DFT results

Within r²SCAN+rVV10, the band of the Hf-O stretch of O bonded to Hf (one mode per cell) at the reacting site after the step O-HfCl3* + O → O-HfOCl2* + Cl (earlier: HfCl4 binds at O-H and loses Cl as HCl) on (101)-oriented alpha-cristobalite SiO2 with 4.9 Q3 Si-OH surface sites per nm² (simulation cell of 1.6 nm²) (remark: not checked against measurements; the product may have lower forms) is found to have an infrared intensity I_⊥ (per cell, field perpendicular to the surface plane) of 7.4 km/mol.